Compound, Case, Functional, Remark, Result
Ge DB with Ge_2O backbonding near the HfO2/Ge(001) interface, "0.4 Å into the Ge from interface 2, the lower (001) face of Ge against HfO2, total charge +1, reaction: Ge-H + H on an anion → bare Ge + H2", HSE06, one path at one site in one model; the bonds that change differ from those named; may include a change elsewhere in the stack; not checked against measurements, "energy of the initial state relative to the neutral dangling bond alone, H2 in the gas and a hole at the valence edge of Ge -2.16 eV; energy of the transition state relative to the neutral dangling bond alone, H2 in the gas and a hole at the valence edge of Ge 0.15 eV"
Si dangling bond (backed by two O and one Ge) near the interface of SiO2 on Ge(001), "1.1 Å into the amorphous SiO2 from interface 2, total charge +1, reaction: Si-H + H in a bond of the channel → bare Si + H2", HSE06, one path at one site in one model; the bonds that change differ from those named; this method missed its lab check, "energy of the initial state relative to the neutral dangling bond alone, H2 in the gas and a hole at the valence edge of Ge -0.77 eV; energy of the final state relative to the neutral dangling bond alone, H2 in the gas and a hole at the valence edge of Ge -1.19 eV"
Ge3≡Ge• dangling bond near the Al2O3/Ge(001) interface, "0.6 Å into the Ge from interface 2, the lower (001) face of Ge against Al2O3, total charge +1, reaction: Ge-H + H in a bond of the channel → bare Ge + H2", HISS, one path at one site in one model; an end point may not be fully relaxed; the path dips below its start; the reactants have a lower arrangement; not checked against measurements, "energy of the initial state relative to the neutral dangling bond alone, H2 in the gas and a hole at the valence edge of Ge 0.21 eV"
a Ge dangling bond (backed by two O and one Ge) near the interface of GeO2 on Ge(001) (model 2), "1.1 Å into the amorphous GeO2 from interface 1, total charge +1, reaction: Ge-H + H on an anion → bare Ge + H2", HISS, one path at one site in one model; the bonds that change differ from those named; not checked against measurements, "energy of the initial state relative to the neutral dangling bond alone, H2 in the gas and a hole at the valence edge of Ge -1.80 eV; energy of the transition state relative to the neutral dangling bond alone, H2 in the gas and a hole at the valence edge of Ge -0.11 eV; energy of the final state relative to the neutral dangling bond alone, H2 in the gas and a hole at the valence edge of Ge -0.77 eV"